First-principles data

Calculations on monoclinic TaCrCa2O6 in P21/m, No. 11 with r2SCAN+U yield a gap slope with pressure of -2.7 meV/GPa, a theoretical gap slope with log volume of 0.49 eV, a log moment slope with log volume of 0.21 and a hydrostatic bulk modulus of 181 GPa.
Calculations on Pb2CoNpO8 in Cmmm with r2SCAN+U yield a field gradient Vzz (Pb) of 19.1 ×10²¹ V/m², a field gradient's asymmetry (Pb) of 0.81, a field gradient Vzz (Co) of -7.72 ×10²¹ V/m², a field gradient's asymmetry (Co) of 0.28, a quadrupole coupling size (Co) of 78.4 MHz and a highest NQR line (Co) of 16.7 MHz.
Calculations on Mg3RhAu2In3 in P-62m with r²SCAN yield an electrons per atom (filled shells, Rh 4d) of 8.6, a band centre from the Fermi level (filled shells, Rh 4d) of -2.39 eV, an electrons per atom (filled shells, Au 5d) of 9.7, a band centre from the Fermi level (filled shells, Au 5d) of -5.10 eV, an electrons per atom (filled shells, In 5s) of 1.4 and a band centre from the Fermi level (filled shells, In 5s) of -5.96 eV.
With r²SCAN, we obtain for orthorhombic CuNi2Mg3 in Cmmm, No. 65 an absorption of a small sphere in water (400 to 700 nm) of 17 μm²/μm³ and an absorption of a small sphere in water (700 to 1350 nm) of 5.1 μm²/μm³.
With r2SCAN+rVV10 shifted to the HSE06 gap, we obtain for trigonal PuMgKCl6 in P-31c, No. 163 a refractive index at 589 nm (across c) of 1.65 and a refractive index at 589 nm (along c) of 1.61.
With r²SCAN, we obtain for tetragonal Sn4In2NiSr2 in I4/mmm, No. 139 a shear modulus of 15.8 GPa, a Young's modulus of 43.1 GPa, a Poisson ratio of 0.36, a density of 6.63 g/cm³, a hydrostatic bulk modulus of 51.5 GPa and a universal anisotropy index of 0.43.
Calculations on monoclinic Ga8Rh2Co in C2/m, No. 12 with r²SCAN yield a unscreened plasma energy of free electrons of 4.44 eV, a least unscreened plasma energy over polarisations of 3.46 eV, a lowest plasmon of 15.33 eV, a sunlight absorbed by an opaque piece of 45 %, a daylight through a 10 nm film of 22 % and a width of hyperbolic range of 0.00 eV.
With r²SCAN, we obtain for cubic In14Mg20K3 in Pm-3m, No. 221 a permittivity at 633 nm (ε1) of -4.6 and a permittivity at 633 nm (ε2) of 43.